Calculated properties

Formula & Space group & System & Functional & Remark & Result & measured \\
\hline
Hf₃Ta₃BC₅ & Cm, #8 & - & PBEsol & - & density of states within about 0.4 eV of the Fermi level 0.270 states/eV per atom & - \\
titanium lead carbide Ti₂PbC & P6₃/mmc, #194 & - & PBEsol & - & density of states within about 0.4 eV of the Fermi level 0.536 states/eV per atom & - \\
niobium molybdenum sulfide NbMoS₄ & P3̄m1, #164 & As-for-S substitution (AsS) (site 2 of 4), 12.5% As doping & r2SCAN+D3(BJ) & - & density of states within about 0.4 eV of the Fermi level 0.358 states/eV per atom & - \\
cubic Nb₃Sn & - & neutral Sn vacancy (VSn), 32-site supercell & r²SCAN & - & density of states within about 0.4 eV of the Fermi level 1.103 states/eV per atom & - \\
ordered WNbAs₀.₅P₁.₅ & Fmm2, #42 & neutral W-on-Nb antisite defect (WNb), 24-site supercell & r2SCAN+SOC & - & density of states within about 0.4 eV of the Fermi level 0.397 states/eV per atom & - \\
C15 SrPd₂ & - & neutral H interstitial (Hᵢ), 24-site supercell & PBE & - & density of states within about 0.4 eV of the Fermi level 0.440 states/eV per atom & - \\
Mg₅In intermetallic & P6̄2m, #189 & Si-for-In substitution (SiIn), substituted fraction x = 1/6 & r²SCAN & - & density of states within about 0.4 eV of the Fermi level 0.373 states/eV per atom & - \\
lanthanum zinc silicide LaZn₃Si₂ & P6/mmm, #191 & - & WC & - & density of states within about 0.4 eV of the Fermi level 0.447 states/eV per atom & - \\
ordered Sn₀.₂₅Si₀.₂₅Ge₀.₅ & R3m, #160 & neutral Sn-on-Si antisite defect (SnSi) (site 2 of 2), 32-site supercell & LAK & - & density of states within about 0.4 eV of the Fermi level 0.038 states/eV per atom & - \\
tantalum niobium nitride Ta₂NbN₃ & P6̄, #174 & neutral Nb-on-Ta antisite defect (NbTa) (6-fold site), 36-site supercell & BLYP & - & density of states within about 0.4 eV of the Fermi level 0.126 states/eV per atom & - \\
ThNi₂ intermetallic & Fd3̄m, #227 & neutral Th vacancy (VTh), 24-site supercell & r²SCAN & - & density of states within about 0.4 eV of the Fermi level 0.708 states/eV per atom & - \\
Ge₇C & P3m1, #156 & neutral C interstitial (Cᵢ), 32-site supercell & rev-vdW-DF2 & - & density of states within about 0.4 eV of the Fermi level 0.164 states/eV per atom & - \\
GeSi8C3 & P3m1 & neutral C vacancy (site 1 of 3), 36-atom cell & PBE & - & density of states within about 0.4 eV of the Fermi level 0.211 states/eV per atom & - \\
MoSeTe & Pnma & - & LDA & - & density of states within about 0.4 eV of the Fermi level 0.328 states/eV per atom & - \\
hafnium tantalum carbide Hf₂Ta₃C₅ & C2/m, #12 & neutral Hf vacancy (VHf), 30-site supercell & PBEsol & - & density of states within about 0.4 eV of the Fermi level 0.237 states/eV per atom & - \\
titanium tantalum carbide TiTaC₂ & R3̄m, #166 & - & rev-vdW-DF2 & - & density of states within about 0.4 eV of the Fermi level 0.293 states/eV per atom & - \\
cobalt nickel silicide CoNi₃Si₈ & Pmmm, #47 & Sb-for-Si substitution (SbSi) (next to 1 Co and 3 Ni), substituted fraction x = 1/16 & LDA & - & density of states within about 0.4 eV of the Fermi level 0.267 states/eV per atom & - \\
ordered Zr₀.₅Ti₀.₅N & P4/mmm, #123 & neutral O interstitial (Oᵢ), 32-site supercell & LDA & - & density of states within about 0.4 eV of the Fermi level 0.405 states/eV per atom & - \\
Sn₂Si₄C₅Ge & P3m1, #156 & neutral H interstitial (Hᵢ), 36-site supercell & PBEsol & - & density of states within about 0.4 eV of the Fermi level 0.104 states/eV per atom & - \\
Ru₃CoNi₄ intermetallic & P2/m, #10 & Rh-for-Ni substitution (RhNi) (next to 4 Ni and 8 Ru), substituted fraction x = 1/16 & PBEsol & - & density of states within about 0.4 eV of the Fermi level 1.422 states/eV per atom; spin polarisation near the Fermi level -16.43 %; net spin moment of the cell 12.09 μB; largest spin moment on one atom 1.751 μB & - \\
SrAl₄ intermetallic & I4/mmm, #139 & Zn-for-Al substitution (ZnAl) (4-fold site), substituted fraction x = 1/20 & WC & - & density of states within about 0.4 eV of the Fermi level 0.275 states/eV per atom & - \\
ordered TiGaSn₀.₅Ge₀.₅ & P4mm, #99 & - & optB88-vdW & - & density of states within about 0.4 eV of the Fermi level 0.576 states/eV per atom & - \\
PdTa₂S₄Se₂ & - & 2D slab & PBEsol & - & density of states within about 0.4 eV of the Fermi level 0.177 states/eV per atom & - \\
GaAlNAs & Pm & - & PBE & - & density of states within about 0.4 eV of the Fermi level 0.050 states/eV per atom & - \\
TaNb₅As₃P₃ & Cm, #8 & - & PBE & - & density of states within about 0.4 eV of the Fermi level 0.261 states/eV per atom & - \\
Nb4CN3 & Cm & neutral N vacancy (site 3 of 3), 24-atom cell & PBE & - & density of states within about 0.4 eV of the Fermi level 0.354 states/eV per atom & - \\
GaAlNP & Pmm2, #25 & neutral P vacancy (VP), 32-site supercell & PBE & doubtful & density of states within about 0.4 eV of the Fermi level 0.149 states/eV per atom & - \\
Ni & - & - & PBEsol & - & density of states within about 0.4 eV of the Fermi level 1.508 states/eV per atom; spin polarisation near the Fermi level -66.47 %; shear modulus (Hill average) 110.4 GPa; Young's modulus (Hill average) 285.5 GPa; elastic constant C11 322.7 GPa; elastic constant C12 183.9 GPa & shear modulus = 76 GPa (typical value), Young's modulus = 210 GPa (approximate), C11 = 245 GPa (fcc), C12 = 147.3 GPa (fcc) \\
Hf2SSeTe2 & Cm & neutral Se vacancy (site 1 of 2), 24-atom cell & r2SCAN+D3(BJ)-ATM & - & density of states within about 0.4 eV of the Fermi level 0.292 states/eV per atom & - \\
L12 PdNi₃ & - & Au-for-Ni substitution (AuNi), 16.7% Au doping & vdW-DF & - & density of states within about 0.4 eV of the Fermi level 1.480 states/eV per atom; spin polarisation near the Fermi level -66.31 %; net spin moment of the cell 3.756 μB; largest spin moment on one atom 0.738 μB & - \\
TiAl3O6 & R3 & - & LDA (VWN) & - & density of states within about 0.4 eV of the Fermi level 0.354 states/eV per atom; spin polarisation near the Fermi level 95.60 %; largest spin moment on one atom 0.766 μB & - \\
W₂MoGe₂Si₄ & Fmm2, #42 & - & r²SCAN & - & density of states within about 0.4 eV of the Fermi level 0.127 states/eV per atom & - \\